Computed values

We ran r2SCAN meta-GGA on orthorhombic Hf3MoN4 [No. 44] (lattice fixed to that of Hf3ZrN4) and found that its mean distance to the closest neighbouring atom is 2.250 angstrom and its average distance from the Mo site to its 6 nearest neighbors is 2.247 angstrom.
We ran GGA-PBEsol on tetragonal MgY2GeO6 [No. 123] (lattice fixed to that of MgLa2GeO6) and found that its mean distance to the closest neighbouring atom is 2.027 angstrom and its average distance from the Y site to its 12 nearest neighbors is 2.734 angstrom.
We ran GGA-PBE on GaP (lattice fixed to that of InP) and found that its mean distance to the closest neighbouring atom is 2.581 angstrom and its average distance from the Ga site to its 4 nearest neighbors is 2.581 angstrom.
We ran GGA-PBE on orthorhombic Ta2NbC3 [No. 71] (+5.4% shear deformation between [100] and [010]) and found that its mean distance to the closest neighbouring atom is 2.234 angstrom, its minimum distance from Ta to its nearest neighbors is 2.232 angstrom and its longest Ta bond length in the first coordination shell is 2.241 angstrom.
When cubic ZrHg3 [No. 221] (lattice fixed to that of ZrIr3) is calculated with GGA-PBE, the mean distance to the closest neighbouring atom is 2.811 angstrom and the average distance from the Hg site to its 12 nearest neighbors is 2.811 angstrom.
We ran r2SCAN meta-GGA on rhombohedral In3Al2As5 [No. 160] ((0001) biaxial strain, ε∥ = +2%, ε⊥ = 0) and found that its mean distance to the closest neighbouring atom is 2.566 angstrom, its minimum distance from As to its nearest neighbors is 2.463 angstrom and its longest As bond length in the first coordination shell is 2.672 angstrom.
When monoclinic Zr3Ti3C2N4 [No. 8] (+3% strain along the [010] axis, no transverse cell relaxation) is calculated with r2SCAN meta-GGA, the mean distance to the closest neighbouring atom is 2.192 angstrom, the minimum distance from C to its nearest neighbors is 2.188 angstrom and the longest C bond length in the first coordination shell is 2.328 angstrom.
We ran GGA-PBE on BaSrLaRuO6 [R3] (-4.5% biaxial strain in the (0001) plane, other dimensions held) and found that its mean distance to the closest neighbouring atom is 2.086 angstrom, its minimum distance from Ba to its nearest neighbors is 2.593 angstrom and its longest Ba bond length in the first coordination shell is 3.037 angstrom.
When Al3P2As [P3m1] (on the lattice of Ga3P2As) is calculated with GGA-PBEsol, the mean distance to the closest neighbouring atom is 2.371 angstrom and the average distance from the Al site to its 4 nearest neighbors is 2.387 angstrom.
When monoclinic GeSi2N4 [No. 6] ((100) biaxial strain, ε∥ = -3%, ε⊥ = 0) is calculated with GGA-PBEsol, the mean distance to the closest neighbouring atom is 1.724 angstrom, the minimum distance from N to its nearest neighbors is 1.694 angstrom and the longest N bond length in the first coordination shell is 1.806 angstrom.
We ran GGA-PBEsol on a sheet of AlVTe4 (isotropic in-plane strain of +1.6%) and found that its mean distance to the closest neighbouring atom is 2.721 angstrom, its vertical height h between the lowest and highest atoms is 3.454 angstrom, its minimum distance from V to its nearest neighbors is 2.681 angstrom and its longest V bond length in the first coordination shell is 2.746 angstrom.
When a sheet of VPd5Br2 is calculated with GGA-PBEsol, the mean distance to the closest neighbouring atom is 2.661 angstrom, the vertical height h between the lowest and highest atoms is 7.273 angstrom, the a-axis length is 3.892 angstrom and the average distance from the V site to its 12 nearest neighbors is 2.695 angstrom.
When monoclinic SnCd3S4 [No. 6] (lattice fixed to that of SnGe3S4) is calculated with rev-vdW-DF2, the mean distance to the closest neighbouring atom is 2.653 angstrom and the average distance from the Cd site to its 3 nearest neighbors is 2.705 angstrom.
We ran GGA-PBEsol on tetragonal Ni2Si [No. 139] (lattice fixed to that of Pt2Si) and found that its mean distance to the closest neighbouring atom is 2.464 angstrom and its average distance from the Ni site to its 10 nearest neighbors is 2.691 angstrom.
We ran GGA-PBEsol on a sheet of HfSSe and found that its mean distance to the closest neighbouring atom is 2.568 angstrom, its vertical height h between the lowest and highest atoms is 3.010 angstrom, its a-axis length is 3.649 angstrom and its average distance from the Hf site to its 6 nearest neighbors is 2.591 angstrom.
When trigonal In3GaTe2Se2 [No. 156] ((0001) biaxial strain, ε∥ = -3.6%, ε⊥ = 0) is calculated with PBE+D3(BJ), the mean distance to the closest neighbouring atom is 2.660 angstrom, the minimum distance from In to its nearest neighbors is 2.601 angstrom and the longest In bond length in the first coordination shell is 2.786 angstrom.
We ran GGA-PBEsol on monoclinic Li4Mg2SiGeO8 [No. 6] (lattice fixed to that of Li4Cd2SiGeO8) and found that its mean distance to the closest neighbouring atom is 1.826 angstrom and its average distance from the Mg site to its 4 nearest neighbors is 2.027 angstrom.
We ran GGA-PBEsol on orthorhombic Cs2Pb2Cl5Br [No. 65] (+3% shear deformation between [010] and [100]) and found that its mean distance to the closest neighbouring atom is 2.980 angstrom, its minimum distance from Cl to its nearest neighbors is 2.809 angstrom and its longest Cl bond length in the first coordination shell is 2.836 angstrom.
We ran GGA-PBEsol on cubic diamond (C) ((001) biaxial strain, ε∥ = +3%, ε⊥ = 0) and found that its mean distance to the closest neighbouring atom is 1.570 angstrom, its minimum distance from C to its nearest neighbors is 1.570 angstrom and its longest C bond length in the first coordination shell is 1.570 angstrom.
We ran GGA-PBE on GaN ((0001) biaxial strain, ε∥ = +2%, ε⊥ = 0) and found that its mean distance to the closest neighbouring atom is 1.990 angstrom, its minimum distance from Ga to its nearest neighbors is 1.990 angstrom and its longest Ga bond length in the first coordination shell is 1.998 angstrom.
We ran GGA-PBEsol on Mo2N [I41/amd] (+2.4% biaxial strain in the (001) plane, other dimensions held) and found that its mean distance to the closest neighbouring atom is 2.076 angstrom, its minimum distance from Mo to its nearest neighbors is 2.076 angstrom and its longest Mo bond length in the first coordination shell is 2.160 angstrom.
When hexagonal Cs2TiGe3O9 [No. 176] ((0001) biaxial strain, ε∥ = +1.5%, ε⊥ = 0) is calculated with GGA-PBE, the mean distance to the closest neighbouring atom is 1.977 angstrom, the minimum distance from O to its nearest neighbors is 1.746 angstrom and the longest O bond length in the first coordination shell is 1.827 angstrom.
When a sheet of Li3InGa2S6 is calculated with GGA-PBEsol (remark: doubtful), the mean distance to the closest neighbouring atom is 2.349 angstrom.
When trigonal Ga6AsN5 [No. 157] ((0001) biaxial strain, ε∥ = +2.4%, ε⊥ = 0) is calculated with GGA-PBEsol, the mean distance to the closest neighbouring atom is 2.019 angstrom, the minimum distance from Ga to its nearest neighbors is 1.962 angstrom and the longest Ga bond length in the first coordination shell is 2.094 angstrom.
We ran DFT-LDA on KVSO6 [P212121] (+5.4% shear strain between [100] and [010]) and found that its mean distance to the closest neighbouring atom is 1.658 angstrom, its minimum distance from V to its nearest neighbors is 1.592 angstrom and its longest V bond length in the first coordination shell is 1.792 angstrom.
When trigonal PbZnSSe [No. 156] (lattice fixed to that of PbCdSSe) is calculated with GGA-PBE, the mean distance to the closest neighbouring atom is 2.650 angstrom and the average distance from the Zn site to its 6 nearest neighbors is 2.823 angstrom.
We ran GGA-PBE on monoclinic CoNi3Si8 [No. 12] ((010) biaxial strain, ε∥ = +1.5%, ε⊥ = 0) and found that its mean distance to the closest neighbouring atom is 2.348 angstrom, its minimum distance from Si to its nearest neighbors is 2.340 angstrom and its longest Si bond length in the first coordination shell is 2.737 angstrom.
We ran r2SCAN meta-GGA on rhombohedral Na2Hf3Cl8 [No. 160] (lattice fixed to that of Na2Ti3Cl8) and found that its mean distance to the closest neighbouring atom is 2.574 angstrom and its average distance from the Hf site to its 8 nearest neighbors is 2.655 angstrom.
We ran GGA-PBE on trigonal AlGaP2 [No. 156] ((0001) biaxial strain, ε∥ = +2%, ε⊥ = 0) and found that its mean distance to the closest neighbouring atom is 2.408 angstrom, its minimum distance from Al to its nearest neighbors is 2.406 angstrom and its longest Al bond length in the first coordination shell is 2.412 angstrom.
We ran GGA-PBEsol on mu-Nb6Co7 [No. 166] ((0001) biaxial strain, ε∥ = +3%, ε⊥ = 0) and found that its mean distance to the closest neighbouring atom is 2.524 angstrom, its minimum distance from Nb to its nearest neighbors is 2.624 angstrom and its longest Nb bond length in the first coordination shell is 3.158 angstrom.
We ran GGA-PBEsol on trigonal Cu5Zn [No. 164] ((11-20) biaxial strain, ε∥ = +2.4%, ε⊥ = 0) and found that its mean distance to the closest neighbouring atom is 2.552 angstrom, its minimum distance from Zn to its nearest neighbors is 2.552 angstrom and its longest Zn bond length in the first coordination shell is 2.659 angstrom.
We ran GGA-PBEsol on rhombohedral CdSnPBi [No. 160] (lattice fixed to that of CdSnPSb) and found that its mean distance to the closest neighbouring atom is 2.592 angstrom and its average distance from the Bi site to its 4 nearest neighbors is 2.910 angstrom.